LaMo$_2$O$_8$Tl (I$\bar{4}$) | r2SCANh | magnetization M: 0.00 Bohr magnetons per atom
CdEu$_2$Pd$_2$ (Immm) | r²SCAN | formation energy from the elements: -0.67 eV/atom